DFT results

Formula & Space group & System & Functional & Remark & Electron effective mass [m₀] \\
\hline
Ge$_{2}$CO$_{6}$ & C222 & - & mBJ & - & 0.55 \\
indium gallium nitride (InGa$_{3}$N$_{4}$) & Pm & uniaxially strained by -1% along [010] & SCAN & - & 0.13 \\
tetragonal germanium(IV) sulfide & I-42d & -0.5% (110) biaxial strain & PBE+D3(BJ) & - & 0.71 \\
Hf2GeSiO8 & I-4 & - & PBE & - & 1.22 \\
InAl3AsP3 & Cm & - & PBEsol & doubtful & 0.33 \\
TlGeI$_{3}$ & Cmcm & - & WC & doubtful & 0.28 \\
Mg3Cd3S5Se & P3m1 & - & r2SCAN & - & 0.24 \\
vacancy-ordered double perovskite cesium hexaiodoplatinate & - & - & PBEsol & - & 0.32 \\